{"formula": "Zn2Cr3O8(100) slab", "sg": "C2/m", "case": "thickness t = 9.5 Å", "xc": "HSE06", "valence band maximum below the vacuum level [eV]": 7.12}
{"formula": "Ca2BiF(001) slab", "sg": "P21/c", "case": "thickness t = 13.8 Å", "xc": "vdW-DF3-opt1", "electron affinity (EA) [eV]": 2.65}
{"formula": "URh2Ge2", "sg": "P4/nmm", "xc": "r²SCAN+SOC", "remark": "not the ground state", "D(E) averaged from about 0.2 eV below to about 0.2 eV above E_F [states/eV per atom]": 0.944, "largest local magnetic moment (spin contribution) [μB]": 2.234, "largest single-atom μ_orb (magnitude) [μB]": 1.388}
{"formula": "NdPdSb2", "sg": "P4/nmm", "case": "point defect Pt_Pd, dopant: Pt, 25%", "xc": "PBEsol+SOC", "D(E) averaged from about 0.4 eV below to about 0.4 eV above E_F [states/eV per atom]": 1.871, "total spin magnetic moment of the cell [μB]": 13.45, "largest local magnetic moment (spin contribution) [μB]": 3.011, "largest single-atom μ_orb (magnitude) [μB]": 2.224}
{"formula": "Au2Ag3Zn6(100) slab", "sg": "C2/m", "case": "thickness t = 18.7 Å", "xc": "r2SCAN", "E_vac − E_F [eV]": 4.37}
{"formula": "Zr6FeZn", "sg": "C2/m", "case": "point defect Zn_Zr^× (13-fold site), 32-atom cell, μ_i = μ_i(pure element)", "xc": "r2SCAN", "defect formation energy [eV]": 0.33}
{"formula": "Zn4Al", "case": "(10-11)-oriented film, ~10 Å thick ({733} of the parent cubic lattice)", "xc": "BEEF-vdW", "remark": "doubtful", "D(E) averaged from about 0.2 eV below to about 0.2 eV above E_F [states/eV per atom]": 0.303}
{"formula": "In4Ga3P6As", "sg": "Imm2", "case": "point defect Sb_P (site 6 of 6), site fraction 1/12", "xc": "PET-MAD-S 1.6 (machine-learned potential)", "energy of substitution [eV]": 0.70}
{"formula": "Fe5Co3B8", "sg": "Pm", "xc": "PBEsol", "unit cell dimension a [Å]": 6.514, "b [Å]": 2.988, "unit cell dimension c [Å]": 6.542}
{"formula": "SrAgGa6", "sg": "P4/mmm", "xc": "HSE12s", "calculated bandgap energy [eV]": 0.00}
{"formula": "Ga2AlN2P", "sg": "P63mc", "xc": "PET-MAD-S 1.6 (machine-learned potential)", "ΔE_f [eV atom⁻¹]": -0.67}
{"formula": "In2Ga2Al3As7", "sg": "Cm", "case": "point defect Ga_Al^× (site 3 of 3), 56-atom cell, μ_i = μ_i(pure element)", "xc": "LDA", "remark": "doubtful: it includes the strain energy of another functional's geometry", "defect formation energy [eV]": 0.34}
{"formula": "Co3Si", "sg": "P63/mmc", "case": "point defect Li_Si, dopant: Li, 16.7%", "xc": "HSE06", "remark": "doubtful: the cell isn't fully relaxed", "D(E) averaged from about 0.4 eV below to about 0.4 eV above E_F [states/eV per atom]": 0.311, "near-E_F spin polarization [%]": -24.30, "total spin magnetic moment of the cell [μB]": 33.44, "largest local magnetic moment (spin contribution) [μB]": 2.023}
{"formula": "Na3Ba3AsSb2", "sg": "P-62m", "xc": "PBEsol", "effective mass of electrons [m0]": 0.20}
{"formula": "Ba3Cu2Si4", "sg": "C2/m", "case": "point defect Si_Cu^×, 27-atom cell, μ_i = μ_i(pure element)", "xc": "r2SCAN", "defect formation energy [eV]": -0.60}
{"formula": "HfSnSe2Te2", "sg": "C2/m", "case": "(100) surface, 12.5 Å film", "xc": "r2SCAN", "E_vac − E_F [eV]": 5.58}